Simulation summary

Q: What does PBEsol give for ScIn2Ga2N5 (space group Cm, #8)?
A: The electron effective mass is 0.19 m₀.

Task: estimate the r2SCAN+D3(BJ) result for MgAu2F8 (space group C2/m, #12) (remark: doubtful).
Answer: directional harmonic mean hole mass ⟨1/mh*⟩⁻¹ 4.666 m₀

Task: estimate the r2SCAN result for a neutral Ni vacancy (12-fold site) in Ni6BSi2 (space group P31m) (27-atom cell, from the pure elements).
Answer: formation energy E_f 1.51 eV

Task: estimate the r2SCAN+D3(BJ) result for a substitutional Al impurity at the Ti site (Al(Ti)) in ZrTiSeTe3 (space group Pm, #6) (1 in every 4 substituted).
Answer: length of lattice vector a 6.565 Å, b 3.830 Å, lattice constant c 6.664 Å, average nearest-neighbor distance at the 6-coordinate dopant site 2.731 Å and relative variation of the volume per atom 0.476 %

Q: What does r2SCAN give for an isolated sheet of ZrV2SnSe8 (space group C2, #5) (1-layer slab)?
A: The magnetization M is 0.18 μ_B/atom.

Q: What does MS-PBEl give for a substitutional Pb impurity at the As site (Pb(As)) in filled skutterudite LaRu4As12 (1 in every 24 substituted)?
A: The DOS near EF (about ±0.4 eV) is 0.362 states/eV per atom.

Task: estimate the r2SCAN result for the neutral Ag vacancy (V(Ag)) in Mg8YAg4 (space group C2/m, #12) (supercell of 26 atoms).
Answer: mean radial displacement of the defect's first coordination shell (positive outward) -0.025 Å and largest host-atom relaxation distance 0.143 Å

Q: What does rVV10 give for TiCr2Te2S4 (space group Cm, #8)?
A: The mean Te–neighbor distance (3 nearest neighbors) is 2.814 Å and the mean S–neighbor distance (3 nearest neighbors) is 2.379 Å.

Task: estimate the PBEsol result for Al5P4As (space group Cm) (remark: doubtful).
Answer: electron effective mass 0.31 m₀

Q: What does PBEsol give for a (11-20)-oriented surface of KTlAu2Te2 (space group P-3m1, #164) (thickness t = 4.7 Å)?
A: The ionization potential is 3.93 eV.

Task: estimate the PBEsol result for Sc3Pd2Ni (space group P-3m1).
Answer: E_form -0.75 eV/atom

Task: estimate the PBEsol result for Mg4IrRh3 (space group R-3m).
Answer: calculated E_gap 0.00 eV